{"formula": "free-standing (111) slab of polar orthorhombic (Pca21) HfO2 with 5 cation layers", "case": "polar axis c, with 3 NH3 taken up on each face per 45 Å² cell", "xc": "one-shot HSE06 on r²SCAN+rVV10 orbitals and geometries", "remark": "not checked against measurements", "energy of the crystal that it was cut from relative to the bulk monoclinic (P21/c) phase [meV per cation]": 71.9}
{"formula": "free-standing ZrO2 slab (parent phase: tetragonal P42/nmc, orientation: (001), cation layers: 6)", "case": "indexed on a 3.6 × 3.6 × 5.2 Å cell, with 1 HCl taken up on each face per 26 Å² cell", "xc": "one-shot HSE06 on r²SCAN+rVV10 orbitals and geometries", "remark": "not checked against measurements", "energy of the crystal that it was cut from relative to the bulk monoclinic (P21/c) phase [meV per cation]": 96.6}
{"formula": "free-standing (111) slab of polar orthorhombic (Pca21) Hf0.5Zr0.5O2 with 8 cation layers", "case": "polar axis c, Hf and Zr in alternate planes, with 4 × (O replaced by 2 F) on each face per 45 Å² cell", "xc": "PBEsol on r²SCAN+rVV10 geometries", "remark": "not checked against measurements", "energy of the crystal that it was cut from relative to the bulk monoclinic (P21/c) phase [meV per cation]": 55.2, "vacuum level at the polarization's positive face minus that at its negative face [eV]": -2.57}